Simulation summary

The band of the up-and-down vibration of H bonded to three Mo (mixed with the in-plane vibration of H bonded to three Mo; one mode per cell) at the reacting site after the step NMe2* → MeN=CH2* + H* (earlier: NMe2 is adsorbed alone) on clean Mo(110) (slab model with a cell area of 1.1 nm²) was studied in r2SCAN+rVV10 (remark: such values missed their lab check in r2SCAN+rVV10; the product may have lower forms), where its harmonic vibrational frequency equals 1258 cm-1 and its harmonic frequency with H replaced by D equals 890 cm-1.

Within r2SCAN+rVV10, a 3-atom Sn cluster on bare C54-TiSi2(001) (best structure from the search, no reaction with the substrate) (remark: this method missed its lab check; rests on an intact structure that is metastable against reacting with the surface; the thin slab distorts; the surface is metastable, as it has a lower form) is found to have an Eb = [n E_adatom/slab − E_cluster/slab − (n − 1) E_slab]/n of -0.15 eV, an E_(N−1) + E1 − EN (adsorbed clusters and isolated adatom) of -0.28 eV and a mean adsorption energy per atom relative to free atoms (positive = exothermic) of 3.96 eV.

Within r2SCAN+rVV10, the removal of one surface atom as Rh(g) on initially bare Rh(100), after adsorbing 3.5 Cl per nm² (1.15 nm² cell) (remark: not checked against measurements; an upper bound; its electronic state is in doubt) is found to have an energy cost of removal at the easiest site found, with any ligands abstracted from the surface of 6.23 eV.

A Cl–O defect pair (Cl_O–O_i) in α-Al2O3 (charge 0, spin 1/2, about C1 symmetry, nucleus: Al with 7 O at 1.86 to 2.17 Å, 1.86 Å from the atom with the most spin) was studied in PBEsol on HSE06 geometries (remark: this charge is never the stable one; the isotropic part lacks core polarization), where its a_iso(²⁷Al) equals -23.2 MHz and its ²⁷Al dipolar hyperfine coupling b (A∥ = a_iso + 2b) equals 0.77 MHz.

the Si3H8* → SiH3SiH2SiH2* + H* step on Co/Si-terminated CoSi(100) carrying 3.2 preadsorbed N,N'-dimethylacetamidinate (Me-amd) ligands per nm² (1.56 nm² cell, Me-amd: N,N'-dimethylacetamidinate) was studied in r2SCAN+rVV10//rev-vdW-DF2 (remark: the same calculation in rev-vdW-DF2 missed its lab check on clean surfaces' barriers; the layer has a lower arrangement that the search missed; the slab's lower magnetic state isn't used), where its transition-state energy relative to the gas-phase reactant equals -0.55 eV.

the aqueous half-reaction [GeCl(OH)3] + 2 H⁺ + 2 e⁻ ⇌ [GeCl(OH)(H2O)2] was studied in PBE0-D3(BJ)/SMD//B3LYP-D4 with no outer waters (remark: the same calculation in ωB97M-V/SMD missed its lab check; the method's mean absolute error on like measurements is 0.38 V), where its standard half-cell reduction potential versus SHE equals -0.25 V.

Within r2SCAN-D4//rev-vdW-DF2, solid FeNi2(acac)3(hfac)4 (molecular crystal, space group P21, 2 formula units per primitive cell, an ordered model of a disordered crystal) (remark: the same calculation in rev-vdW-DF2 missed its lab check on differences between like compounds) is found to have an electronic energy change on sublimation (no vibrational terms) of 182.5 kJ/mol, an estimated sublimation enthalpy ΔH_sub at 298 K (static ΔE_sub − 2RT) of 177.5 kJ/mol and a van der Waals (D4) contribution to the static-lattice sublimation energy of 121.7 kJ/mol.

Within DFT-r2SCAN, a Sn–C defect pair (Sn_C–C_i) in cubic diamond (C) (charge +1, Cs symmetry, further mode above the host's phonon bands: the 3rd highest of 4 calculated, largest on a C with 4 C as neighbours) (remark: the defect has a further local mode, which wasn't calculated) is found to have a harmonic frequency of 1425 cm-1.